Computed values

orthorhombic CaAl2Se2Te2 (Cccm) by GGA-PBEsol → highest zone-centre vibration of the computed cell 396.4 cm⁻¹, hole mass (harmonic mean over directions) 0.489 m_e
orthorhombic Sc4AlAs3Se3 (Pmm2) by GGA-PBEsol → highest zone-centre vibration of the computed cell 326.7 cm⁻¹, energy of mixing from Al5As3Se3 and Sc5As3Se3 in the Pmm2 structure 2.479 meV/atom
monoclinic CdSn5Te2S4 (C2/m) by SevenNet-l3i5 (machine-learned potential) → highest zone-centre vibration of the computed cell 182.8 cm⁻¹
orthorhombic AgPdPb8 (C222) by EAM (force field) → highest zone-centre vibration of the computed cell 121.6 cm⁻¹
monoclinic ordered In0.5Al0.5P (Cm) by r²SCAN → highest zone-centre vibration of the computed cell 427.0 cm⁻¹
BaSr3Si6 (Amm2) by PET-OMat-S (machine-learned potential) → highest zone-centre vibration of the computed cell 433.1 cm⁻¹
B4As3P (P63mc) by GFN1-xTB (tight binding) → highest zone-centre vibration of the computed cell 732.0 cm⁻¹, energy of mixing from BP and BAs in the P63mc structure 5.169 meV/atom
orthorhombic Zr3Hf2TiPd6 (Cmmm) by PET-MAD-S 1.6 (machine-learned potential) → highest zone-centre vibration of the computed cell 264.1 cm⁻¹, energy of mixing from ZrTiPd2 and ZrHfPd2 in the P4/mmm structure 0.289 meV/atom
monoclinic ordered BaAgCuSe1.5S0.5 (Cm) by MACE-MPA-0 (machine-learned potential) → highest zone-centre vibration of the computed cell 335.6 cm⁻¹
orthorhombic CoCuPt2NiAl5 (Amm2) by SevenNet-0 (machine-learned potential) (remark: doubtful: it relaxed to a cell whose proportions differ from the given one's by over 8%) → highest zone-centre vibration of the computed cell 349.0 cm⁻¹, energy of mixing from Co2Pt2NiAl5 and Cu2Pt2NiAl5 in the Amm2 structure -3.272 meV/atom
monoclinic Pb2TiRuO6 (Pm) by rVV10 → highest zone-centre vibration of the computed cell 629.0 cm⁻¹
orthorhombic Fr9BiSb2 (Immm) by PET-MAD-S 1.6 (machine-learned potential) → highest zone-centre vibration of the computed cell 61.80 cm⁻¹
tetragonal IrNiCuAlGa2 (I4mm) by SevenNet-0 (machine-learned potential) (remark: doubtful: it relaxed to a cell whose proportions differ from the given one's by over 8%) → highest zone-centre vibration of the computed cell 314.8 cm⁻¹, energy of mixing from IrNiCuAl3 and IrNiCuGa3 in the P4mm structure 9.015 meV/atom
La3GdCd12 (P-6m2) by MACE-MPA-0 (machine-learned potential) → highest zone-centre vibration of the computed cell 125.9 cm⁻¹, energy of mixing from GdCd3 and LaCd3 in the P63/mmc structure 3.793 meV/atom
orthorhombic ordered AuAl0.5Ga0.5S2 (I222) by optB88-vdW → highest zone-centre vibration of the computed cell 446.3 cm⁻¹
orthorhombic NaAu3Co4O8 (Imm2) by PET-OMAD-S (machine-learned potential) → highest zone-centre vibration of the computed cell 649.6 cm⁻¹